Q: What does r2SCAN+rVV10 give for an unsupported 12-cation-layer ZrO2 (011) slab cleaved from the centrosymmetric orthorhombic Pbcn phase (indexed on a 5.0 × 5.6 × 5.2 Å cell, bare) (remark: not checked against measurements; the Pbcn crystal isn't quite a minimum; it may have no barrier to the lower form; only metastable)?
A: The effective coordination number (ECN) in cation layer 1 from the surface, top and bottom averaged is 4.3, the effective coordination number (ECN) in cation layer 2 from the surface, top and bottom averaged is 5.4, the effective coordination number (ECN) in cation layer 3 from the surface, top and bottom averaged is 5.7, the effective coordination number (ECN) in cation layer 4 from the surface, top and bottom averaged is 5.7, the effective coordination number (ECN) in cation layer 5 from the surface, top and bottom averaged is 5.7 and the effective coordination number (ECN) in cation layer 6 from the surface, top and bottom averaged is 5.7.

Task: estimate the r2SCAN+rVV10 result for an unsupported 8-cation-layer HfO2 (011) slab cleaved from the centrosymmetric orthorhombic Pbcn phase (indexed on a 4.9 × 5.7 × 5.2 Å cell, with 2 H2O taken up on each face per 38 Å² cell) (remark: not checked against measurements; sensitive to the arrangement of H).
Answer: ECoN in cation layer 1 (numbered from the side with the higher vacuum level) 5.2, ECoN in cation layer 2 (numbered from the side with the higher vacuum level) 5.8, ECoN in cation layer 3 (numbered from the side with the higher vacuum level) 5.9, ECoN in cation layer 4 (numbered from the side with the higher vacuum level) 5.9, ECoN in cation layer 5 (numbered from the side with the higher vacuum level) 5.9 and ECoN in cation layer 6 (numbered from the side with the higher vacuum level) 5.9